2H-WS2 [P63/mmc], Rh substituting for W, 1 in 8; MS0 (remark: doubtful: it includes the strain energy of another functional's geometry); substitutional energy 3.98 eV
monoclinic In3SbTe6 [#11], Sn replacing Sb, 1 in 4; r2SCAN+rVV10+SOC (remark: doubtful: it includes the strain energy of another functional's geometry); substitutional energy -0.27 eV
CsCl-type ruthenium monosilicide [#221], As replacing Ru, 1 in 16; LAK (remark: doubtful: it includes the strain energy of another functional's geometry); substitutional energy 5.74 eV
D022 titanium trialuminide [#139], W replacing Ti, 1 in 9; PBEsol; substitutional energy 0.78 eV